First-principles data

C vacancy near the interface of a SiO$_2$ layer on 4H-SiC(1$\bar{1}$00), on the 4H-SiC side, 2.1 Å from interface 2, site with 4 Si nearest neighbors; HSE (remark: one site in one model; this method missed its lab check); isotropic Si-29 hyperfine coupling of the atom with the most spin (charge state -1): -363.4 MHz